DFT results

crystal, symmetry, case, method, remark, result, experimental value
ordered Zr₀.₂₅Ti₀.₇₅Sb₀.₅P₀.₅, P3m1, -, HSE06 hybrid DFT, -, heat of formation -1.09 eV per atom, -
ordered ZnS₀.₅Se₀.₂₅Te₀.₂₅, P3m1, -, BEEF-vdW, doubtful: the gap is so narrow that the bands may be inverted, me* 0.11 m_0, -
Nb₃Cu, Cmmm, -, DFT-LDA, -, min. optical phonon freq. at Γ (imag. as negative) 89.86 cm-1, -
VSnS₂Se₂, P3̄m1, -, HSE06 hybrid DFT, doubtful, computed energy gap 0.37 eV, -
MgPb₂Zn₂Se₅, I4̄m2, -, HSE06 hybrid DFT, without LO-TO splitting, highest Γ-point phonon frequency 304 cm-1, -
Rh2AgZn3, P4/mmm, -, SOGGA11, -, density of states within about 0.2 eV of the Fermi energy 0.263 states/eV per atom, -
LuAgZn₂, Fm3̄m, -, DFT (PBEsol), -, heat of formation -0.27 eV per atom, -
In₂S₂Se, I4₁md, -, DFT (PBEsol), without LO-TO splitting, highest Γ-point phonon frequency 339 cm-1, -
Pb4GeSn3, Cmm2, +2.4% uniaxial strain along [001], r2SCAN meta-GGA, -, longest center-to-vertex distance in the Pb coordination polyhedron 2.988 angstrom; mean ε_trans -0.843 %, -
NiAs-type PdTe, -, -, DFT (PBEsol), without LO-TO splitting, highest Γ-point phonon frequency 186 cm-1, -
PtH₂Br₂, Cmmm, -, HSE06+D3(BJ), -, min. optical phonon freq. at Γ (imag. as negative) 100.6 cm-1, -
CsLi₂ScBr₆, R3̄, -, HSE06 hybrid DFT, -, computed energy gap 4.71 eV, -
YZrF6, Fm-3m, +0.5% uniaxial strain along [110], DFT (PBEsol), -, density of states within about 0.2 eV of the Fermi energy 0.848 states/eV per atom; strain energy per atom 0.001 meV/atom; uniaxial stress σ (positive in tension) 0.013 GPa, -
ordered V₂In₀.₅Al₀.₅C, P6̄m2, -, DFT (PBEsol), -, min. optical phonon freq. at Γ (imag. as negative) 83.77 cm-1; phonon resistivity ρph perpendicular to c at room temperature 16.71 μΩ-cm; 300 K lattice-scattering resistivity along c 40.92 μΩ-cm; λ 0.269; 300 K electron mean free path 6.450 nm, -
Hf₄AsN₂S, P6̄m2, -, DFT (PBEsol), -, min. optical phonon freq. at Γ (imag. as negative) 79.79 cm-1; phonon resistivity ρph perpendicular to c at room temperature 24.13 μΩ-cm; 300 K lattice-scattering resistivity along c 41.18 μΩ-cm; λ 0.578; 300 K electron mean free path 5.542 nm, -
Y₂Ir₃Cu, R3̄m, -, HSE06 hybrid DFT, -, computed energy gap 0.00 eV, -
ordered Sc₂Hf₀.₅Ti₀.₅In₃, I4/mmm, +2.25% biaxial strain parallel to (001), r2SCAN meta-GGA, -, average volume per atom 22.1 Å³/atom, -
ordered Ga₀.₅Al₀.₅As₀.₇₅Sb₀.₂₅, Cmm2, -, r2SCAN meta-GGA, -, min. optical phonon freq. at Γ (imag. as negative) 72.85 cm-1, -
Ta₂Nb₃HfC₆, P3m1, lattice fixed to that of Ta₂Nb₃VC₆, r2SCAN meta-GGA, -, electrical resistivity at 300 K 22.9 μΩ-cm, -
Ba₄Sb₂O, I4mm, lattice fixed to that of Sr₄Sb₂O, HSE06 hybrid DFT, -, computed direct band gap 0.762 eV, -
BaVNiP₂, I4̄m2, +0.8% biaxial strain parallel to (110), DFT (PBEsol), -, strain component in the direction normal to (110) -0.444 %, -
LaPtAs, I41md, +1.5% biaxial strain in the (110) plane, SevenNet-0 (machine-learned potential), without LO-TO splitting, highest Γ-point phonon frequency 172 cm-1, -
InAlS₃, R3m, +2.25% biaxial strain parallel to (0001), HSE06+D3(BJ), -, computed energy gap 2.65 eV, -
In₂O₃, R3̄, +2.25% [112̄0]/[11̄00] shear strain, r2SCAN meta-GGA, -, ⟨dNN⟩ 2.117 angstrom; minimum distance from In to its nearest neighbors 2.096 angstrom; longest center-to-vertex distance in the In coordination polyhedron 2.350 angstrom, -
ScPb, Cmcm, -, r2SCAN meta-GGA, -, ρ_calc 8.319 g/cm^3; ⟨dNN⟩ 2.981 angstrom; unit cell dimension a 4.256 angstrom; b lattice parameter 11.11 angstrom; lattice parameter c 4.257 angstrom; mean Pb-site bond distance (CN = 2) 2.998 angstrom, -
YAgSe₂, Pmm2, -, r2SCAN meta-GGA, -, unit cell dimension a 4.205 angstrom; b lattice parameter 5.455 angstrom; lattice parameter c 4.145 angstrom; ρ_calc 6.197 g/cm^3; ⟨dNN⟩ 2.748 angstrom, "YAgSe2 (orthorhombic, AgErSe2 type, P212121): density 5.79 g/cm³ (X-ray density)"
InGeTe, R3̄m, -, TASK, -, computed energy gap 0.00 eV, -
ordered Ba₀.₇₅Ca₀.₂₅, Pmm2, -, PET-OMAD-S (machine-learned potential), -, heat of formation 0.02 eV per atom, -
AgCuZnTiSe4, I-4, -, evGW@r2SCAN, -, computed energy gap 1.86 eV, -
Pb4S3Te, R3m, -, r2SCAN+SOC, doubtful: it relaxed to a cell whose proportions differ from the given one's by over 8%, average volume per atom 31.5 Å³/atom, -
Cs₂KInCl₄, P2/m, -, HLE16, -, me* 1.01 m_0, -
ordered Sn₀.₆Si₀.₃Ge₀.₁, R3m, -, DFT (PBEsol), -, average volume per atom 28.8 Å³/atom, -